First-principles data

gas-phase oxidative addition MoHCp(CO)2 + H2O → MoH2Cp(OH)(CO)2 / ωB97X-D3(BJ) / Hirshfeld partial charge on Mo in the reaction product 0.41 e